Computed values

[r2SCAN+rVV10//rev-vdW-DF2] RuOF4* dissociation to RuF4* + O* on O/Ru(0001) with an initial coverage of 9.8 O atoms/nm², slab cell with a surface area of 1.02 nm² (remark: the same calculation in rev-vdW-DF2 missed its lab check on clean surfaces' barriers): apparent activation barrier, referenced to the gas-phase reactant = -2.29 eV, transition-state destabilization relative to the clean surface, both energies referenced to the gas (positive = less stable) = 3.09 eV
[optB88-vdW//rev-vdW-DF2] reaction Mo((CH3)3CN)2Cl2* → Mo(CH3C(CH2)(CH3)N)((CH3)3CN)Cl2* + H* on Mo(110) precovered with 9.1 CO per nm², 1.75 nm² cell (remark: the same calculation in rev-vdW-DF2 missed its lab check on clean surfaces' barriers; the surface itself rearranges; the layer rearranges into a higher form than its reference, and a lower one may exist; any barrier to entering the layer is left out): apparent activation barrier, referenced to the gas-phase reactant = -1.50 eV
[rev-vdW-DF2] reaction Rh(EtCp)(chd)* → Rh(cyclo[CH2CHCHCHCHCH])(EtCp)* + H* on Rh(111) precovered with 7.6 CO per nm², 1.57 nm² cell, chd: 1,3-cyclohexadiene (remark: this method missed its lab check on clean surfaces' barriers; any barrier to entering the layer is left out): apparent activation barrier, referenced to the gas-phase reactant = -1.39 eV
[rev-vdW-DF2] dissociation of adsorbed HCOOH into adsorbed CHOH and O on the Ir(211) surface precovered with 1.6 MeCp ligands per nm², 1.82 nm² cell (remark: this method missed its lab check on clean surfaces' barriers; any barrier to entering the layer is left out): apparent activation barrier, referenced to the gas-phase reactant = -0.53 eV